Calculated properties

Electrons in SrYAgSe3 [Cmcm] was studied in r2SCAN + spin-orbit coupling, where its thermopower S with 1e+18 carriers/cm³ at 600 K equals -568 μV/K, its thermopower S with 1e+19 carriers/cm³ at 600 K equals -371 μV/K, its thermopower S with 1e+20 carriers/cm³ at 600 K equals -187 μV/K and its thermopower S with 1e+21 carriers/cm³ at 600 K equals -62 μV/K.
Within r2SCAN + spin-orbit coupling, conduction electrons in Ba3 Cu2 O5 S2 Sc2 [I4/mmm] is found to have a thermopower S with 1e+18 carriers/cm³ at 600 K of -501 μV/K, a thermopower S with 1e+19 carriers/cm³ at 600 K of -304 μV/K and a thermopower S with 1e+20 carriers/cm³ at 600 K of -122 μV/K.
P-type carriers in In1 O6 W1 Y1 [P42nm] was studied in HSE06 + spin-orbit coupling, where its thermopower S with 1e+18 carriers/cm³ at 600 K equals 690 μV/K, its thermopower S with 1e+19 carriers/cm³ at 600 K equals 492 μV/K, its thermopower S with 1e+20 carriers/cm³ at 600 K equals 296 μV/K and its thermopower S with 1e+21 carriers/cm³ at 600 K equals 122 μV/K.
P-type carriers in In1 Na1 O6 Si2 [C2/c] was studied in r2SCAN + spin-orbit coupling, where its thermopower S with 1e+18 carriers/cm³ at 600 K equals 766 μV/K, its thermopower S with 1e+19 carriers/cm³ at 600 K equals 568 μV/K, its thermopower S with 1e+20 carriers/cm³ at 600 K equals 370 μV/K and its thermopower S with 1e+21 carriers/cm³ at 600 K equals 176 μV/K.
Within r2SCAN + spin-orbit coupling, electrons in Tl2Au2P2Se6 [C2/m] (remark: The undoped crystal's own electrons and holes change the coefficient by 10 μV/K or more up to 10¹⁸ per cm³ at 900 K, and the second set's often at heavier doping and lower temperature too. Those values hang on the gap, and on giving electrons and holes the same relaxation time. r2SCAN usually makes a gap too narrow. HSE06 gives these bands a gap of 1.55 eV) is found to have a thermopower S with 1e+18 carriers/cm³ at 600 K of -540 μV/K, a thermopower S with 1e+19 carriers/cm³ at 600 K of -346 μV/K, a thermopower S with 1e+20 carriers/cm³ at 600 K of -177 μV/K and a thermopower S with 1e+21 carriers/cm³ at 600 K of -59 μV/K.
Conduction electrons in Ba2 Nb1 O6 Tb1 [I4/m] was studied in r2SCAN + spin-orbit coupling, where its thermopower S with 1e+18 carriers/cm³ at 600 K equals -730 μV/K, its thermopower S with 1e+19 carriers/cm³ at 600 K equals -531 μV/K, its thermopower S with 1e+20 carriers/cm³ at 600 K equals -334 μV/K and its thermopower S with 1e+21 carriers/cm³ at 600 K equals -144 μV/K.
Within HSE06 + spin-orbit coupling, p-type carriers in Ag1 F5 Se1 [Cc] (remark: The holes are so heavy that they may hop rather than move in bands, which the calculation assumes) is found to have a thermopower S with 1e+18 carriers/cm³ at 600 K of 827 μV/K, a thermopower S with 1e+19 carriers/cm³ at 600 K of 628 μV/K, a thermopower S with 1e+20 carriers/cm³ at 600 K of 430 μV/K and a thermopower S with 1e+21 carriers/cm³ at 600 K of 229 μV/K.
Within HSE06, p-type carriers in strontium gallate [P21/c] (remark: The holes are so heavy that they may hop rather than move in bands, which the calculation assumes) is found to have a thermopower S with 1e+18 carriers/cm³ at 600 K of 811 μV/K, a thermopower S with 1e+19 carriers/cm³ at 600 K of 613 μV/K, a thermopower S with 1e+20 carriers/cm³ at 600 K of 415 μV/K and a thermopower S with 1e+21 carriers/cm³ at 600 K of 221 μV/K.
Within HSE06 + spin-orbit coupling, p-type carriers in Ba1 Na1 P1 [P-62m] is found to have a thermopower S with 1e+18 carriers/cm³ at 600 K of 532 μV/K, a thermopower S with 1e+19 carriers/cm³ at 600 K of 338 μV/K, a thermopower S with 1e+20 carriers/cm³ at 600 K of 176 μV/K and a thermopower S with 1e+21 carriers/cm³ at 600 K of 104 μV/K.
Within r2SCAN + spin-orbit coupling, conduction electrons in Ca1 O8 Sr2 V2 [R-3m] is found to have a thermopower S with 1e+18 carriers/cm³ at 600 K of -766 μV/K, a thermopower S with 1e+19 carriers/cm³ at 600 K of -568 μV/K, a thermopower S with 1e+20 carriers/cm³ at 600 K of -370 μV/K and a thermopower S with 1e+21 carriers/cm³ at 600 K of -175 μV/K.
P-type carriers in F7 In1 Sr2 [P21/c] was studied in HSE06 + spin-orbit coupling (remark: The holes are so heavy that they may hop rather than move in bands, which the calculation assumes), where its thermopower S with 1e+18 carriers/cm³ at 600 K equals 867 μV/K, its thermopower S with 1e+19 carriers/cm³ at 600 K equals 669 μV/K, its thermopower S with 1e+20 carriers/cm³ at 600 K equals 471 μV/K and its thermopower S with 1e+21 carriers/cm³ at 600 K equals 272 μV/K.
Within HSE06 + spin-orbit coupling, conduction electrons in C1 Cl1 La2 N3 [Cmmm] is found to have a thermopower S with 1e+18 carriers/cm³ at 600 K of -587 μV/K, a thermopower S with 1e+19 carriers/cm³ at 600 K of -390 μV/K, a thermopower S with 1e+20 carriers/cm³ at 600 K of -210 μV/K and a thermopower S with 1e+21 carriers/cm³ at 600 K of -86 μV/K.
P-type carriers in O9 Sr3 W2 [R-3c] was studied in r2SCAN + spin-orbit coupling, where its thermopower S with 1e+18 carriers/cm³ at 600 K equals 711 μV/K, its thermopower S with 1e+19 carriers/cm³ at 600 K equals 513 μV/K, its thermopower S with 1e+20 carriers/cm³ at 600 K equals 315 μV/K and its thermopower S with 1e+21 carriers/cm³ at 600 K equals 124 μV/K.
Conduction electrons in Ba1 Cd1 Ge1 [P63/mmc] was studied in r2SCAN + spin-orbit coupling (remark: The undoped crystal's own electrons and holes change the coefficient by 10 μV/K or more up to 10²⁰ per cm³ at 300 K, up to 10²¹ at 600 K and up to 10²¹ at 900 K, and the second set's often at heavier doping and lower temperature too. Those values hang on the overlap, and on giving electrons and holes the same relaxation time. r2SCAN can close a real gap. HSE06 gives these bands no gap), where its thermopower S with 1e+18 carriers/cm³ at 600 K equals -4 μV/K, its thermopower S with 1e+19 carriers/cm³ at 600 K equals -6 μV/K, its thermopower S with 1e+20 carriers/cm³ at 600 K equals -21 μV/K and its thermopower S with 1e+21 carriers/cm³ at 600 K equals -71 μV/K.
Conduction electrons in Cl3 H3 N1 Sc1 [P-1] was studied in r2SCAN + spin-orbit coupling (remark: The electrons are so heavy that they may hop rather than move in bands, which the calculation assumes), where its thermopower S with 1e+18 carriers/cm³ at 600 K equals -772 μV/K, its thermopower S with 1e+19 carriers/cm³ at 600 K equals -573 μV/K, its thermopower S with 1e+20 carriers/cm³ at 600 K equals -375 μV/K and its thermopower S with 1e+21 carriers/cm³ at 600 K equals -176 μV/K.
P-type carriers in anti-La2O3-type Mg3Sb2 was studied in r2SCAN + spin-orbit coupling (remark: The undoped crystal's own electrons and holes change the coefficient by 10 μV/K or more up to 10¹⁸ per cm³ at 600 K and up to 10¹⁹ at 900 K, and the second set's often at heavier doping and lower temperature too. Those values, of which some even have their sign reversed, hang on the gap, and on giving electrons and holes the same relaxation time. r2SCAN usually makes a gap too narrow. HSE06 gives these bands a gap of 0.48 eV), where its thermopower S with 1e+18 carriers/cm³ at 600 K equals 294 μV/K, its thermopower S with 1e+19 carriers/cm³ at 600 K equals 281 μV/K, its thermopower S with 1e+20 carriers/cm³ at 600 K equals 118 μV/K and its thermopower S with 1e+21 carriers/cm³ at 600 K equals 54 μV/K.
Within r2SCAN + spin-orbit coupling, p-type carriers in Ba4 O12 Ti1 Zr3 [P4/mmm] is found to have a thermopower S with 1e+18 carriers/cm³ at 600 K of 809 μV/K, a thermopower S with 1e+19 carriers/cm³ at 600 K of 610 μV/K, a thermopower S with 1e+20 carriers/cm³ at 600 K of 412 μV/K and a thermopower S with 1e+21 carriers/cm³ at 600 K of 216 μV/K.
Holes in BaLaAgS3 [Cmcm] was studied in r2SCAN + spin-orbit coupling, where its thermopower S with 1e+18 carriers/cm³ at 600 K equals 696 μV/K, its thermopower S with 1e+19 carriers/cm³ at 600 K equals 499 μV/K, its thermopower S with 1e+20 carriers/cm³ at 600 K equals 307 μV/K and its thermopower S with 1e+21 carriers/cm³ at 600 K equals 141 μV/K.
Within HSE06 + spin-orbit coupling, p-type carriers in Ba1 H4 Mg1 [Cmcm] is found to have a thermopower S with 1e+18 carriers/cm³ at 600 K of 510 μV/K, a thermopower S with 1e+19 carriers/cm³ at 600 K of 314 μV/K, a thermopower S with 1e+20 carriers/cm³ at 600 K of 138 μV/K and a thermopower S with 1e+21 carriers/cm³ at 600 K of 42 μV/K.
Within HSE06 + spin-orbit coupling, p-type carriers in Be1 S2 Zn1 [Pna21] is found to have a thermopower S with 1e+18 carriers/cm³ at 600 K of 648 μV/K, a thermopower S with 1e+19 carriers/cm³ at 600 K of 451 μV/K, a thermopower S with 1e+20 carriers/cm³ at 600 K of 261 μV/K and a thermopower S with 1e+21 carriers/cm³ at 600 K of 107 μV/K.
P-type carriers in Ca2 In1 O6 V1 [P21/c] was studied in HSE06 + spin-orbit coupling, where its thermopower S with 1e+18 carriers/cm³ at 600 K equals 834 μV/K, its thermopower S with 1e+19 carriers/cm³ at 600 K equals 636 μV/K, its thermopower S with 1e+20 carriers/cm³ at 600 K equals 438 μV/K and its thermopower S with 1e+21 carriers/cm³ at 600 K equals 243 μV/K.
Within HSE06 + spin-orbit coupling, electrons in Cs2UO2Cl4 [C2/m] (remark: The electrons are so heavy that they may hop rather than move in bands, which the calculation assumes) is found to have a thermopower S with 1e+18 carriers/cm³ at 600 K of -774 μV/K, a thermopower S with 1e+19 carriers/cm³ at 600 K of -576 μV/K, a thermopower S with 1e+20 carriers/cm³ at 600 K of -376 μV/K and a thermopower S with 1e+21 carriers/cm³ at 600 K of -169 μV/K.
Electrons in Mg2SnO4 [Pbam] was studied in r2SCAN + spin-orbit coupling, where its thermopower S with 1e+18 carriers/cm³ at 600 K equals -442 μV/K, its thermopower S with 1e+19 carriers/cm³ at 600 K equals -249 μV/K and its thermopower S with 1e+20 carriers/cm³ at 600 K equals -90 μV/K.
Within r2SCAN + spin-orbit coupling, holes in SrTaF7 [P21/m] (remark: The holes are so heavy that they may hop rather than move in bands, which the calculation assumes) is found to have a thermopower S with 1e+18 carriers/cm³ at 600 K of 813 μV/K, a thermopower S with 1e+19 carriers/cm³ at 600 K of 615 μV/K, a thermopower S with 1e+20 carriers/cm³ at 600 K of 418 μV/K and a thermopower S with 1e+21 carriers/cm³ at 600 K of 227 μV/K.